Simulation summary

Crystal, Space group, System, experimental value, Functional, Remark, Result
delta-TiH₂, "Fm-3m, #225", "(111) surface, film thickness 23.0 Å", -, GGA-PBE, -, DOS within ~0.2 eV of E_F 0.656 states/eV per atom
Ni, -, "(111) film, about 12 Å thick", -, GGA-PBEsol, -, DOS within ~0.2 eV of E_F 1.818 states/eV per atom; electron spin polarization in an energy window around E_F -81.24 %; largest single-site spin moment (m_max) 0.740 μ_B
NbMo, P2/m, "(100) surface, 9.3 Å film", -, WC, -, DOS within ~0.2 eV of E_F 0.681 states/eV per atom
RuNiGe2, P21, -, -, PBE+rVV10L, doubtful, DOS within ~0.2 eV of E_F 0.205 states/eV per atom
ThCr2Si2-type BaRh₂As₂, -, "(101) surface, film thickness 3.8 Å", -, rev-vdW-DF2, -, DOS within ~0.2 eV of E_F 1.207 states/eV per atom
CrTaO4, Cmmm, -, -, vdW-DF-C09, -, DOS within ~0.2 eV of E_F 0.127 states/eV per atom; electron spin polarization in an energy window around E_F 97.37 %; largest single-site spin moment (m_max) 2.659 μ_B
AuAg₃, "P6₃/mmc, #194", -, -, GGA-PBE, -, DOS within ~0.2 eV of E_F 0.294 states/eV per atom
3R-TaS₂, "R3m, #160", "two-dimensional crystal, 4L", -, rev-vdW-DF2, -, DOS within ~0.2 eV of E_F 0.780 states/eV per atom
TaSe₂, "P6₃/mmc, #194", "two-dimensional crystal, 1 monolayer", -, optB88-vdW, -, DOS within ~0.2 eV of E_F 0.833 states/eV per atom
PtNiAl₃, "P3m1, #156", "(11-20) surface, film thickness 8.2 Å", -, LDA, -, DOS within ~0.2 eV of E_F 0.339 states/eV per atom
tetrataenite (NiFe), -, -, "Fe0.5Ni0.5 (alloy, Fm-3m): ordered moment 2.6 μB (for Fe, neutron diffraction and magnetometry)", r²SCAN, -, DOS within ~0.2 eV of E_F 0.552 states/eV per atom; mean Fermi velocity ⟨v_F⟩ 5.511 10⁵ m/s; electron spin polarization in an energy window around E_F -52.04 %; largest single-site spin moment (m_max) 2.881 μ_B
B1 ScS, -, "(110) surface, film thickness 7.3 Å", -, GGA-PBEsol, -, DOS within ~0.2 eV of E_F 0.549 states/eV per atom